Computed values

tungstenite (WS2) (P63/mmc), interstitial Co (Co_i) by r2SCAN+rVV10 → nearest-neighbour distance dNN of Co (neighbour: S), charge +1 2.13 Å, nearest-neighbour distance dNN of Co (neighbour: S), charge 0 2.10 Å